[MACE-MPA-0 (machine-learned potential)] InB4AsSb4 (R3m): E_f = 0.32 eV per atom
[GGA-PBE] Pb2TiSnO6 (P4/mmm): E_f = -1.79 eV per atom